Simulation summary

crystal & symmetry & theory & result \\
\hline
AuTaNbSb$_3$ (gold tantalum niobium antimonide) & I2$_1$2$_1$2$_1$, #24 & LDA & calculated VBM–CBM gap 0.0 eV \\
Ca2MgCu4Ga3 & P-4m2 & GGA-PBEsol & cell volume per atom 18 A^3/atom \\